Benchmark for TaP2 (C2/m)

Density. Calculations give 8.361 g/cm³ with DFT-PBE, 8.44 g/cm³ with DFT (r2SCAN), 8.631 g/cm³ with DFT-PBEsol and 8.49 g/cm³ with r2SCAN+rVV10. Experiment gives 8.521 g/cm³ (X-ray).